Computed values

Within PBE0-D3(BJ)/SMD//B3LYP-D4, the aqueous cleavage of the Ga-N bond of [Ga(OH)3-NH2]⁻ (a cluster model of GaN in an alkali) by F⁻ (3 further explicit waters, etchant at 1 mol/L, a path on which the metal first binds the new group) (remark: this method missed its lab check; the change with temperature is unreliable; continuum solvation is poor at so high a charge; the metal has fewer neighbors than in many solids, so may react far more easily than its film; the metal may hold too few waters; ωB97M-V's barriers on metals are below measured ones) is found to have a log10 of the Eyring rate per bond in s⁻¹ (80 °C, 1 mol/L of etchant) of 3.2.
Within DFT-PBEsol, the band of the bend of OH bonded to Si (the highest in wavenumber of 3 such; one mode per cell) at the reacting site before the step O-H* + (O)2Hf(NEtMe)2* → (O)3Hf(NEtMe)* + HNEtMe (earlier: Hf(NEtMe)4 binds at O-H and loses NEtMe as HNEtMe, then the grafted group loses NEtMe as HNEtMe to another O-H) on amorphous SiO2 with 4.1 OH per nm² (1.5 nm² cell) (remark: not checked against measurements; one small patch, and a learned potential made the glass) is found to have an infrared intensity (per cell, field normal to the surface) of 19 km/mol.
scission of surface-bound CNH into surface-bound NH and a carbon adatom on Pt(111) was studied in harmonic transition-state theory on r²SCAN+rVV10//rev-vdW-DF2 (remark: the same calculation in rev-vdW-DF2 missed its lab check on barriers; the saddle has no imaginary mode on a rigid slab; a much lower path may exist), where its log10 of the forward rate constant in s⁻¹ (200 °C) equals -5.8, its log10 of the forward rate constant in s⁻¹ (300 °C) equals -2.8, its log10 of the forward rate constant in s⁻¹ (400 °C) equals -0.7 and its log10 of the backward rate constant in s⁻¹ (300 °C, per site at unit coverages) equals -3.4.
Within RPBE//r²SCAN+rVV10, the reaction CuCl(py)* + H* (on O) → Cu vacancy holding 1 H + CuCl(py)(g) (py = pyridine) at a top Cu atom (originally bonded to 1 O) on bare Cu2O(111) (1.24 nm² cell) (remark: not checked against measurements; its electronic state is in doubt) is found to have a desorption energy of the etch product of 0.74 eV.
Within DFT (r2SCAN), Ge on Al's site next to Zn on Al's site in wurtzite AlN in P63mc (charge 0) (remark: such values missed their lab check) is found to have an initial-state N 1s binding-energy shift from the perfect crystal (one atom 1.2 Å from the defect's centre) of 0.54 eV, an initial-state N 1s binding-energy shift from the perfect crystal (one atom 2.4 Å from the defect's centre) of 0.95 eV, an initial-state N 1s binding-energy shift from the perfect crystal (one atom 2.5 Å from the defect's centre, the 3rd highest in value of 3 sorts there) of -0.45 eV, an initial-state N 1s binding-energy shift from the perfect crystal (one atom 2.5 Å from the defect's centre, the 2nd highest in value of 3 sorts there) of -0.37 eV, an initial-state N 1s binding-energy shift from the perfect crystal (one atom 2.5 Å from the defect's centre, the highest in value of 3 sorts there) of 0.93 eV and an initial-state N 1s binding-energy shift from the perfect crystal (one atom 3.3 Å from the defect's centre) of 0.88 eV.
An H atom (of a hydroxyl; nearest O at 1.038 and 1.42 Å; its O has Zn at 1.92 Å (which has 4 O), Zn at 2.01 Å (4 O), Zn at 2.09 Å (5 O)) at interstitial H (charge -1; as a hydroxyl; nearest metals Zn at 2.2 Å, Zn at 2.4 Å, Zn at 2.4 Å, Zn at 2.5 Å and Zn at 2.6 Å) in amorphous Ga-Zn oxide (Ga:Zn = 1:2) was studied in DFT (r2SCAN) (remark: such values missed their lab check, which had only other elements; a learned potential made the glass; metals trap two of the electrons, and in HSE06 such forms are almost never as stable as charge +1; includes a lasting rearrangement of the glass), where its quadrupole coupling C_Q of ²H equals 0.119 MHz and its field-gradient asymmetry η equals 0.18.
Within DFT-PBEsol, the Fe_4 cluster on a 1T-HfS₂ monolayer (lowest form found, unreacted with the surface) (remark: the same calculation in r2SCAN+rVV10 missed its lab check) is found to have a binding energy per atom against isolated adatoms (positive if bound) of -0.26 eV, an energy to detach one atom as an isolated adatom of -0.11 eV, an energy per atom relative to the bulk metal of 1.24 eV and a binding energy per atom against free atoms (positive if bound) of 4.41 eV.
The recoil ejection of F from the surface of fluorinated monoclinic HfO2(001), with 7.6 bridging F per nm², then modified (added HF: 0.9 per nm²) (kick along the outward normal to the F atom, which has 1 F-Hf bond to the surface and is outermost, 1.06 nm² cell at 0 K) was studied in RPBE on r²SCAN geometries (remark: not checked against measurements), where its frozen-atom removal energy (to take neutral F far away with every atom frozen) equals 6.90 eV.
A Ga atom (bonded to 4 O; 3.26 Å from the defect) at interstitial H (charge -1; as H on metal; nearest metals Zn at 1.7 Å, Ga at 1.7 Å, Zn at 2.5 Å, Ga at 2.9 Å and Ga at 3.1 Å) in amorphous oxide of Ga and Zn in the atomic ratio 5:1 was studied in DFT (r2SCAN) (remark: such values missed their lab check; a learned potential made the glass; usually not the lowest form at this charge), where its quadrupole coupling C_Q of ⁷¹Ga equals 13.8 MHz and its field-gradient asymmetry η equals 0.43.
The ligand transfer F* + B(CH3)3 → CH3* + BF(CH3)2, which hands CH3 to a top Al atom (originally bonded to 2 O and 2 F) on fluorine-passivated α-Al₂O₃(0001) with 10.2 fluorine atoms per nm² (1.37 nm² cell) was studied in ωB97M-V//r²SCAN+rVV10 (remark: not checked against measurements; the starting site has a lower form), where its energy of the most strongly bound state found (relative to the separated reactants) equals -0.85 eV and its reaction energy (from the most strongly bound state found to the separated products) equals 0.89 eV.
Within hybrid DFT (HSE06), the Ta–Sc complex (Ta_Hf–Sc_Hf) in HfZrO₄ in Pc (polar orthorhombic phase, Hf and Zr in alternate (001) planes, charge +1, spin 1/2, about C1 symmetry, nucleus: Hf with 7 O at 2.04 to 2.25 Å, 2.25 Å from the atom with the most spin) (remark: the isotropic part lacks core polarization) is found to have an isotropic ¹⁷⁷Hf hyperfine coupling a of -15.3 MHz and an axial ¹⁷⁷Hf hyperfine coupling b (A∥ = a + 2b) of -0.63 MHz.
An O atom (bonded to 1 Ga and 3 Zn; 3.12 Å from the defect) at an O vacancy with one H 2.8 Å away (charge -1; as H on metal; the missing O was bonded to 1 In, 1 Ga and 2 Zn; the metals nearest to the vacant site are Ga at 1.5 Å, In at 1.8 Å, Zn at 2.7 Å, Zn at 2.9 Å and Zn at 3.0 Å) in amorphous indium gallium zinc oxide with an atomic ratio of In:Ga:Zn = 3:1:2 was studied in HSE06 on r²SCAN geometries (remark: such values missed their lab check; a learned potential made the glass; it may ionize in a larger cell; metals trap two of the electrons, and in HSE06 such forms are almost never as stable as charge +1), where its quadrupole coupling C_Q of ¹⁷O equals -3.19 MHz.
Within ωB97M-V//r²SCAN+rVV10, H₂O₂ on pristine hexagonal wurtzite ZnO(10-10) (coverage 0.75 per nm², intact) is found to have an adsorption energy (negative if bound) of -1.49 eV.
Within rev-vdW-DF2, OH adsorbed on (110)-oriented, Al/Rh-terminated RhAl after prior adsorption of 5.9 Al(CH₃) per nm² (1.01 nm² cell) (remark: this method missed its lab check on clean surfaces; the surface itself rearranges) is found to have a formation energy (against H2O(g) and H2(g)) of -0.62 eV and a change in adsorption energy from the clean surface (positive if weaker) of 0.06 eV.
Within r²SCAN+rVV10//rev-vdW-DF2, the reaction Ru(PhEt)(chd)* → Ru(chd)* + PhEt* on Ru(10-15) precovered with 11.8 H per nm² (1.69 nm² cell, PhEt: ethylbenzene, chd: 1,3-cyclohexadiene) (remark: the same calculation in rev-vdW-DF2 missed its lab check on clean surfaces' barriers; the barrier may be too high, as the path starts above the reactants' lowest state; any barrier to entering the layer is left out) is found to have an energy of the transition state relative to the gas-phase reactant of -3.92 eV.
An O atom (bonded to 4 In; 2.69 Å from the defect) at an O vacancy (charge +2; the missing O was bonded to 4 In; nearest metals In at 2.4 Å, In at 2.4 Å, In at 2.5 Å, In at 2.6 Å and Zn at 3.7 Å) in amorphous oxide of In and Zn in the atomic ratio 5:1 was studied in LAK on r²SCAN geometries (remark: such values missed their lab check; a learned potential made the glass), where its quadrupole coupling C_Q of ¹⁷O equals -2.28 MHz.
Within binary-encounter-Bethe (BEB) theory on G0W0 levels//ωB97X-D3(BJ), gaseous SnMe3(NiPr2) (name: (diisopropylamido)trimethyltin) (remark: not checked against measurements) is found to have an electron-impact ionization rate coefficient (Maxwellian electrons, kT = 2 eV) of 1.1e-15 m³/s, an electron-impact ionization rate coefficient (Maxwellian electrons, kT = 3 eV) of 7.8e-15 m³/s, an electron-impact ionization rate coefficient (Maxwellian electrons, kT = 5 eV) of 4.9e-14 m³/s and an electron-impact ionization rate coefficient (Maxwellian electrons, kT = 10 eV) of 2.5e-13 m³/s.
Within B3LYP-D4/C-PCM, the aqueous cleavage of the Si-C bond of Si(OH)3-C6H5 (a cluster model of a low-k film, as made or after a plasma) by HF2⁻ (3 further explicit waters, etchant at 1 mol/L, associative path) (remark: this method missed its lab check) is found to have a Gibbs energy rise at 25 °C (between the two points that set ωB97M-V's barrier) of 144.1 kJ/mol.
The ligand transfer F* + CCl4 → Cl* + CFCl3, which hands Cl to a top La atom (originally bonded to 9 F) on LaF₃(0001) (1.33 nm² cell) was studied in RPBE//r²SCAN+rVV10 (remark: not checked against measurements; other bonds change too), where its reaction energy (from the separated reactants to the separated products) equals -0.16 eV, its reaction energy (from the separated reactants to the adsorbed products, before desorption) equals 0.10 eV and its desorption energy of the gaseous product equals -0.26 eV.
Within PBEsol ΔSCF on r²SCAN+rVV10 geometries, a surface O atom (bonded to Ga, and to In of the adsorbate; level with the adsorbate-free surface's top heavy atom) beside the adsorbed product of the step O-H* + InMe3 → O-InMe2* + CH4 on GaAs(110) with coadsorbed OH and H, one on each first-layer Ga and As atom, respectively (coverage 0.74 per nm²) (remark: its lab check passed, but had no case like this; the surface is metastable, as it has a lower form; the product may have lower forms) is found to have a core-level O 1s binding energy (from the vacuum level of the adsorbate-free surface, calibrated to one measured line) of 533.71 eV.
Within HSE06 ΔSCF on r²SCAN geometries, the vacancy–Ta complex (V_O–Ta_Zr) in monoclinic ZrO₂ in P2₁/c (charge -1, on the O site with 4 Zr at 2.15 to 2.27 Å, atom: O with 1 Ta at 2.01 Å and 2 Zr at 2.05 to 2.10 Å, 2.0 Å from the defect) (remark: such values missed their lab check) is found to have a core-level O 1s binding-energy shift (relative to the same site in the perfect crystal) of 0.07 eV and a core-level O 1s binding-energy shift (relative to the mean over O's sites in the perfect crystal) of -0.18 eV.
Within hybrid DFT (HSE06), a Ca-for-Pb substitution (Ca_Pb) in rock-salt PbS (with the pure elements as reservoirs) (remark: not checked against measurements) is found to have a formation energy with Fermi level in mid gap of -3.46 eV, a most stable charge with Fermi level in mid gap of 0.00 e and a formation energy with Fermi level at valence band top (charge 0) of -3.46 eV.
Within RPBE//rev-vdW-DF2, cleavage of CoH(PF₃)₄* into Co(PF₃)₄* and H* on CoSi(100) with Co/Si termination and 10.2 preadsorbed H per nm² (1.56 nm² cell) (remark: the barrier may be too high, as the path starts above the reactants' lowest state; no saddle, and the path may rise further) is found to have an energy of the proposed path's top relative to the gas-phase reactant of 1.47 eV.
The reaction Se-Se + H2O → Se-OH + H-Se of one molecule with one Se-Se bond in amorphous As2Se3 (lowest found in a search over such bonds) was studied in r²SCAN+rVV10 (remark: barely checked against measurements; a learned potential made the glass; probably about 0.2 eV too low, to judge by coupled cluster on molecules), where its transition-state energy (relative to the free gas and the empty glass) equals 1.15 eV.
Dissolved Ge in TiB₂ in P6/mmm (rich limits set by the pure elements or spontaneous vacancies, ignoring other compounds) was studied in DFT (r2SCAN) (remark: not checked against measurements; may not be converged with the cell's size; this route is in doubt), where its equilibrium activation energy of diffusion as an interstitial, from its most stable site (Ti-rich) equals 10.73 eV and its equilibrium activation energy of diffusion as an interstitial, from its most stable site (B-rich) equals 9.33 eV.
The Si–B complex (Si_N–B_Si) in beta-Si₃N₄ (on the N site with 3 Si neighbours at a mean 1.73 Å, net spin 0 μB at charge +2 and 1 μB at charge +1) was studied in DD-r²SCAN (remark: such barriers missed their lab check, and real ones can be far lower), where its Marcus capture barrier (electron capture at charge +2) equals 2.01 eV, its classical capture barrier from the configuration-coordinate curves (hole capture at charge +1) equals 0.18 eV and its Marcus capture barrier (hole capture at charge +1) equals 0.04 eV.
Within harmonic transition-state theory on optB88-vdW//rev-vdW-DF2, the reaction HCOOH* → COOH* + H* on Ir(211) precovered with 9.1 CO per nm² (1.09 nm² cell) (remark: the same calculation in rev-vdW-DF2 missed its lab check on clean surfaces' barriers) is found to have a log10 of the forward rate constant in s⁻¹ (200 °C) of 5.2, a log10 of the forward rate constant in s⁻¹ (300 °C) of 6.5, a log10 of the forward rate constant in s⁻¹ (400 °C) of 7.4 and a log10 of the backward rate constant in s⁻¹ (300 °C, per site at unit coverages) of 3.2.
Within optB88-vdW//rev-vdW-DF2, CH₂OH on Mo(110) with 12.5 preadsorbed CO per nm² (1.12 nm² cell) (remark: the same calculation in rev-vdW-DF2 missed its lab check on clean surfaces) is found to have a formation energy (against CH4(g), H2O(g) and H2(g)) of 1.70 eV and a change in adsorption energy from the clean surface (positive if weaker) of 1.22 eV.
the second transition structure along the aqueous reaction pathway for water-induced Si–O scission in SiO₂ modeled as a Si(OSiH₃)(OH)₂-OSiH₃ cluster (1 further explicit water, in pure water, associative path; at this point: Si-O breaks) was studied in B3LYP-D4/C-PCM, where its Si-O distance (bond to the leaving group) equals 2.216 Å and its magnitude of the imaginary frequency equals 105 cm-1.
the gas-phase dissociative ionization e⁻ + Si(NMe2)2(OMe) → Si(NMe2)(OMe) + NMe2⁺ (rearranged) + 2 e⁻ was studied in ωB97M-V//ωB97X-D3(BJ) (remark: not checked against measurements), where its thermochemical threshold energy at 0 K equals 7.48 eV.
A Zn atom (bonded to 4 O at 1.93 to 2.10 Å) in amorphous In-Zn oxide (In:Zn = 1:3) (defect-free, quenched sample 7) was studied in LAK on r²SCAN geometries (remark: such values missed their lab check; a learned potential made the glass), where its quadrupole coupling C_Q of ⁶⁷Zn equals -22.9 MHz.
Within B3LYP-D4/C-PCM, the third intermediate in the aqueous cleavage of the Si-P bond of SiF3-PH2 (a cluster model of phosphorus-doped silicon) by water (3 further explicit waters, in pure water, associative path; at this point: adduct) is found to have a Si-P distance (bond to the leaving group) of 2.356 Å, a Si-O distance (new bond) of 1.637 Å and an angle between the new bond and the bond to the leaving group of 119 degrees.